Ge-doped Σ13 (31-40)[0001] symmetric tilt grain boundary in hcp Ru, one solute atom per 0.83 nm²
functional: RPBE
remark: the same calculation in r2SCAN missed its lab check
segregation energy at the most stable site, relative to a substitutional site in bulk Ru (negative = favorable segregation): -1.19 eV

Cr segregant at the Ti-terminated Ru(0001)/TiN(111) coincidence interface, one solute atom per 1.01 nm², matched at 16:13 surface cells, rotated by 13.9°, TiN strained by 0.3% and 0.3%
functional: DFT-PBEsol
remark: not checked against measurements; an idealized interface, with no sites tried inside the TiN
segregation energy at the most stable site, relative to a substitutional site in bulk Ru (negative = favorable segregation): -0.08 eV